Computed values

According to hybrid DFT (HSE06), substitutional As on the Ga site near the interface of Al2O3 on cation-terminated In0.5Ga0.5As(001) (0.6 Å from interface 1 toward the In0.5Ga0.5As bulk, top cation-terminated (001) In0.5Ga0.5As/Al2O3 boundary, bonds to 2 As + 2 O) (remark: one site in one model) has a net spin moment (charge state 0) of 0.00 μB, a length of the As atom's shortest bond, to O (charge state 0) of 1.737 Å and an intrinsic atomic orbital (IAO) charge of the As atom (charge state 0) of 0.91 e.
At the HSE06-D3//r²SCAN+rVV10 level, acetic acid adsorbed on hydroxylated monoclinic ZrO2(-111), with 2.3 terminal OH, 2.3 bridging OH and 2.3 H2O per nm² (coverage 0.75 per nm², reacted: split into C2H3O2 (on Zr) and H (on O), 1 O-H bond opened) (remark: not checked against measurements; other products may be lower) shows a reactive adsorption energy from the gas (negative if exothermic) of -1.83 eV.
According to DFT (r2SCAN), a vacancy on the Ga site near the interface of Al2O3 and GaN (0001) (3.4 Å deep in GaN, interface 1, Ga-face (0001) GaN/Al2O3) (remark: one site in one model; a metastable level in HSE06; the defect moves or rebonds away from this site; includes a wider rearrangement of the stack; the same calculation in HSE06 missed its lab check) has a transition level above valence band of GaN (+1/0) of 0.33 eV.
At the LAK on r²SCAN geometries level, a hydroxyl's O at interstitial H (charge +1) in InGaZnO4 (amorphous, low density, 4.75 g/cm³) (remark: such values missed their lab check; a learned potential made the glass; some sites aren't minima in HSE06; some sites include a lasting rearrangement of the glass) shows a size of the quadrupole coupling C_Q of ¹⁷O (mean over 33 sites) of 6.01 MHz, a size of the quadrupole coupling C_Q of ¹⁷O (lowest of 33 sites) of 3.58 MHz, a size of the quadrupole coupling C_Q of ¹⁷O (highest of 33 sites) of 7.49 MHz and a scatter (1σ) of the size of the quadrupole coupling C_Q of ¹⁷O (over 33 sites) of 1.00 MHz.
According to hybrid DFT (HSE06), Mn at an interstitial site (Mn_{i}) in zinc-blende gallium antimonide [F-43m] (remark: an unsure finite-size correction; a lower state may be missing; this method missed its lab check on levels) has a zero phonon line (hole capture at charge +1) of 0.60 eV, a relaxation energy (hole capture at charge +1) of 0.18 eV, a mean phonon energy (hole capture at charge +1) of 21 meV, a lower bound on the Huang Rhys factor (hole capture at charge +1) of 8.5, a classical barrier to nonradiative capture (hole capture at charge +1) of 0.24 eV and an emission peak if radiative (hole capture at charge +1) of 0.42 eV.
According to harmonic transition-state theory on RPBE//rev-vdW-DF2, the elementary step SiCl4* → SiCl3* + Cl* on the Si-terminated (110) surface of Mo3Si at a preadsorbed Si coverage of 5.9 nm⁻² (simulation cell of 1.35 nm² in the surface plane) (remark: the reactant is unbound in this method, so this means little) has a log10 of the forward rate constant in s⁻¹ (200 °C) of -2.9, a log10 of the forward rate constant in s⁻¹ (300 °C) of -0.3 and a log10 of the forward rate constant in s⁻¹ (400 °C) of 1.6.
At the hybrid DFT (HSE06) level, F on O's site in amorphous In-Ga-Zn oxide (In:Ga:Zn = 3:2:1) (at an O site originally bonded to Ga at 1.91 Å, In at 2.17 Å, In at 2.21 Å, Zn at 2.24 Å, Fermi level at the conduction band minimum, against ½F2 and ½O2) (remark: a learned potential made the glass; not checked against measurements; one site in one model; includes a lasting rearrangement of the glass) shows a formation energy (charge +1) of -1.23 eV.
At the B2GP-PLYP-D3(BJ)//ωB97X-D3(BJ) level, the gas-phase dissociative electron attachment e⁻ + Cu(allyl)2 → Cu(allyl)⁻ + allyl (remark: not checked against measurements) shows a thermochemical threshold energy at 0 K of 0.85 eV.
According to ωB97M-V/C-PCM//B3LYP-D4, the reaction of H2O2 with In(OH)2(H2O)–OIn(OH)2(H2O) (model compound for In2O3) in water that cleaves the In–O linkage but not the reagent's O–O bond (explicit solvation by 3 further H2O, 1 mol dm⁻³ etchant, mechanism in which the metal first coordinates the new ligand) (remark: this method missed its lab check; includes the metal's uptake of water; the metal may hold too few waters; forms with a further bridge, which can be much lower, were left out) has a Gibbs energy of the reactant complex relative to the separated reactants (25 °C) of -71.6 kJ/mol, a Gibbs energy of the first transition state relative to the separated reactants (In-O forms and H transfer, 25 °C) of -52.9 kJ/mol, a Gibbs energy of the intermediate relative to the separated reactants (with the bond whole and a new group other than water on the metal, 25 °C) of -73.8 kJ/mol, a Gibbs energy of the second transition state relative to the separated reactants (In-O breaks, 25 °C) of -33.1 kJ/mol and a Gibbs energy of the product complex relative to the separated reactants (25 °C) of -48.5 kJ/mol.
According to r²SCAN+rVV10, a gain peak (mostly the C-C stretch of CH bonded to two C and Ru) in the infrared difference spectrum (after less before, reacting groups only, field normal to the surface, 20 cm-1 line width) of the step Si-H* + Ru(EtCp)(dmpd) → Si-Ru(EtCp)* + Hdmpd (dmpd = 2,4-dimethylpentadienyl) on H-saturated Si(100)-2×1 (two H per dimer, one on each Si) (lateral cell size 1.2 nm²) (remark: the product may have lower forms) has a harmonic wavenumber of 1382 cm-1.
At the PBE0-D3(BJ)//ωB97X-D3(BJ) level, the homogeneous gas reaction SnCl4 + SiCl3 → SnCl3 + SiCl4 (abstraction route) (remark: the same calculation in ωB97M-V missed its lab check on activation energies) shows an activation enthalpy at 298 K (from separated reactants, doublet path) of -4.4 kJ/mol.
According to transition-state theory on r²SCAN+rVV10, a single Ga adatom on the Al(100) surface (remark: this method missed its lab check on barriers) has a rate per path of hopping in the easiest direction (25 °C) of 8000 s⁻¹, a rate per path of hopping in the easiest direction (100 °C) of 450000 s⁻¹, a rate per path of hopping in the easiest direction (250 °C) of 4.5e+07 s⁻¹ and a rate per path of hopping in the easiest direction (400 °C) of 5.7e+08 s⁻¹.
At the r²SCAN + Landauer transport level, the fcc Rh(111) / Ti-terminated C49 TiSi2(010) junction (listed from the bottom up, matched at 12:6 surface cells, strained by up to 1.8%, each crystal's close-packed rows turned from the last one's by 14°) (remark: this method missed its lab check on sharp joins of pure metals; an idealized interface) shows a specific resistance of 7.47 fΩ m², a mean electron reflection probability (incident from the lower Rh) of 95.5 %, a mean electron reflection probability (incident from the upper TiSi2) of 53.8 % and a Landauer conductance per area of 0.09996 ×10¹⁵ S/m².
At the rev-vdW-DF2 level, the band of the Hf-O stretch of OH bonded to Ga and Hf (mixed with the Ga-O stretch of OH bonded to Ga and Hf; one mode per cell) at the reacting site after the step O-H* + GaEt3 → O-GaEt2* + C2H6 on hydroxylated monoclinic HfO2(-111), with 2.3 terminal OH and 2.3 bridging OH per nm² (1.3 nm² cell) (remark: such values missed their lab check in r2SCAN+rVV10; the product may have lower forms; less sure, as it couples to atoms that were held) shows a harmonic wavenumber of 368 cm-1.
According to RPBE, Si dangling bond with two Si and one O back bonds near the Si(001)/HfSiO4 interface (0.7 Å into the Si from interface 1, the upper (001) face of Si against HfSiO4, total charge 0, reaction: Si-H + HCl → Si-Cl + H2) (remark: one path at one site in one model; the products have a lower arrangement; not checked against measurements) has an energy of the final state relative to the neutral passivated site alone and HCl in the gas of 1.12 eV.
At the r²SCAN molecular dynamics level, the recoil ejection of O from the surface of bare rutile TiO2(110) (kick along the outward normal to the O atom, which has 3 O-Ti bonds to the surface and lies 1.11 Å below the highest atom, 1.15 nm² cell at 0 K, one trajectory after a recoil of 11.02 eV) shows a rise of the O (at 59.42 fs) of 3.55 Å.
At the LAK on r²SCAN geometries level, O-substituted InN (P63mc, N-site dopant fraction 6.25%, dopant concentration 2.0×10²¹ cm⁻³) (neutral dopants in a periodic supercell, undoped r2SCAN lattice parameters, without SOC) (remark: not checked against measurements) shows a band velocity relative to the undoped band's (corrected for the array's band folding, at the Fermi surface) of 1, a spectral weight kept by the unfolded band (at the Fermi surface) of 93 %, a share of the band on O (at the Fermi surface) of 4.7 % and a share of the band on the replaced atom before doping (at the Fermi surface) of 3.7 %.
According to transition-state theory on ωB97M-V//r²SCAN+rVV10, the reaction O-H* + InMe3 → O-InMe2* + CH4 (first ligand exchange) on OH/H-terminated Si0.5Ge0.5(100), OH on the dimer Si and H on the dimer Ge, alternating sides along the row (1.22 nm² slab cell) (remark: r2SCAN+rVV10 missed its lab check on barriers; one random arrangement of the alloy) has a log10 of the rate of crossing the barrier in s⁻¹ (from the gas at 1 Torr, per free site, 100 °C) of 0.8, a log10 of the rate of crossing the barrier in s⁻¹ (from the gas at 1 Torr, per free site, 200 °C) of 0.5, a log10 of the rate of crossing the barrier in s⁻¹ (from the gas at 1 Torr, per free site, 300 °C) of 0.2, a log10 of the rate of crossing the barrier in s⁻¹ (from the gas at 1 Torr, per free site, 400 °C) of 0.1, a log10 of the rate constant of crossing the barrier in s⁻¹ (from the adsorbed state, 100 °C) of 1.3 and a log10 of the rate constant of crossing the barrier in s⁻¹ (from the adsorbed state, 200 °C) of 3.7.
According to DD-PBE0 on HSE06 geometries, an Au-for-Al substitution (AuAl) in wurtzite aluminum nitride [P63mc] (charge 0, spin 1, about C1 symmetry, nucleus: Al with 4 N at 1.86 to 1.89 Å, 3.25 Å from the atom with the most spin) has a quadrupole coupling eQVzz/h of ²⁷Al of -2.70 MHz and a net spin on the atom (in its Voronoi cell) of 0.001 electrons.
According to DFT (r2SCAN), a free-standing (0001) slab, 0.77 nm thick, of Al3Ir [P63/mmc] (conduction along [1-100] at 300 K, slab of 6 atomic layers cleaved to leave Al 1.32 Å above the underlying Al/Ir plane on each face) (remark: not checked against measurements; magnetic here, unlike the bulk, perhaps spuriously; another spin state competes) has a ballistic conductance per width (Fermi level shifted by -0.2 eV) of 5.57 G₀/nm, a ballistic conductance per width (Fermi level shifted by -0.1 eV) of 5.86 G₀/nm, a ballistic conductance per width (Fermi level shifted by +0.1 eV) of 5.22 G₀/nm and a ballistic conductance per width (Fermi level shifted by +0.2 eV) of 4.82 G₀/nm.
At the r²SCAN-D4/SMD//B3LYP-D4 level, H3PO4-mediated In–N bond scission in the InN model cluster In(OH)2(H2O)-NHIn(OH)2(H2O) in water (explicit solvation by 3 further H2O, 1 mol dm⁻³ etchant, mechanism in which the metal first coordinates the new ligand) (remark: this method missed its lab check; includes the metal's uptake of water; the metal may hold too few waters; forms with a further bridge, which can be much lower, were left out) shows a Gibbs energy of the first transition state relative to the separated reactants (In-O forms, 25 °C) of -84.8 kJ/mol, a Gibbs energy of the intermediate relative to the separated reactants (with the bond whole and a new group other than water on the metal, 25 °C) of -123.3 kJ/mol, a Gibbs energy of the second transition state relative to the separated reactants (In-N breaks and H transfer, 25 °C) of -49.5 kJ/mol and a Gibbs energy of the product complex relative to the separated reactants (25 °C) of -139.9 kJ/mol.
At the DFT (r2SCAN) level, Br-segregated Mo(001)/TiN(001) coincidence interface (substituting at the most open Mo lattice site, areal density one solute per 0.79 nm², 8:9 cell matching, rotation angle 45°, TiN in-plane strains of -0.7% and -0.7%) (remark: not checked against measurements; an idealized interface, with no sites tried inside the TiN) shows a segregation energy from a substitutional site in bulk Mo (negative if bound) of -2.07 eV.
According to HSE06 on r²SCAN geometries, interstitial Li atom at the Ga-type core of a perfect 60-degree dislocation in gallium arsenide (GaAs) [F-43m] (Burgers vector 1/2⟨110⟩, line along ⟨110⟩, glide plane (111), core structure: glide set, with a 5/7 ring and a single period, one defect per 16.0 Å of line) (remark: not checked against measurements) has a most stable charge state (at the core, Fermi level at mid-gap) of 1 e and a most stable charge state (in the bulk, Fermi level at mid-gap) of 1 e.
According to optB86b-vdW on r²SCAN geometries, a Pd-for-Si substitution (PdSi) in ruthenium monosilicide (RuSi) [Pm-3m] (chemical-potential range limited by precipitation of the pure elements or by vacancies forming spontaneously, without other compounds as competing phases) (remark: not checked against measurements; may not be converged with the cell's size) has a solution energy (Ru-rich, Pd from bulk Pd) of 1.04 eV and a solution energy (Si-rich, Pd from bulk Pd) of 1.64 eV.